Computed values

- O_i near the SiO2/Si3N4 interface, on the a-Si3N4 side, 2.9 Å from interface 1, bonds to Si: 2 at charge +1, 2 at charge -2: hybrid DFT (HSE06) (remark: one site in one model; this method missed its lab check) isotropic 14N hyperfine parameter at the most spin-polarized atom in charge state +1 23.8 MHz
- an O vacancy with added N near the interface of amorphous Al2O3 on amorphous InGaZnO4, 2.4 Å into the amorphous InGaZnO4 from interface 1: hybrid DFT (HSE06) (remark: one site in one model; its depth differs with its charge; this method missed its lab check) isotropic 14N hyperfine parameter at the most spin-polarized atom in charge state +3 25.4 MHz
- an O vacancy with added N near the interface of amorphous SiO2 on amorphous InGaZnO4, 6.4 Å into the amorphous InGaZnO4 from interface 1: hybrid DFT (HSE06) (remark: one site in one model; this method missed its lab check) isotropic 14N hyperfine parameter at the most spin-polarized atom in charge state +4 45.0 MHz
- O vacancy with added N near the amorphous Al2O3/amorphous InGaZn4O7 interface, 1.0 Å deep in a-InGaZn4O7, measured from interface 1: hybrid DFT (HSE06) (remark: one site in one model; this method missed its lab check) isotropic 14N hyperfine parameter at the most spin-polarized atom in charge state 0 25.3 MHz